Calculated properties

Task: estimate the PBEsol on HSE06 geometries result for Na on Al's site in wurtzite AlN [P63mc] (charge +1, spin 3/2, about C3v symmetry, nucleus: N with 3 Al at 1.86 Å and 1 Na at 2.22 Å, 3.49 Å from the atom with the most spin).
Answer: ¹⁴N Fermi contact hyperfine constant 3.03 MHz, ¹⁴N anisotropic hyperfine constant b (A∥ = a + 2b) 5.34 MHz, ¹⁴N NQCC 2.17 MHz and spin-up minus spin-down electron count in the atom's Voronoi cell 0.352 electrons